Calculated properties

ZnMnO2 [Pna21]; DFT (r2SCAN); bulk modulus K: 135 GPa
Na2HfP2 [#164]; DFT (r2SCAN); bulk modulus K: 43 GPa